Simulation summary

DFT-PBE gives ZrSiN2O (space group P21) a volume of 16.1 Å³ per atom.
WC gives HfLu (space group P-6m2) a volume of 24.0 Å³ per atom.
DFT-PBEsol gives WNbMo2 (space group Imm2) a volume of 15.9 Å³ per atom.
DFT (LDA) gives ZnCdO2 (space group P4/mmm) (+1.2% biaxial strain in the (100) plane) a volume of 11.3 Å³ per atom.
DFT-r2SCAN predicts that ZrTi3N4 (space group Pm-3m) has a volume of 10.2 Å³ per atom.
rigid-ion Morse (force field) gives Ca2TiSnO6 (space group P4/mmm) a volume of 12.2 Å³ per atom.
SevenNet-l3i5 (machine-learned potential) predicts that CaH12O6I2 (space group P321) has a volume of 12.6 Å³ per atom.
DFT-PBE gives TaNb2N3 (space group Immm) a volume of 10.8 Å³ per atom.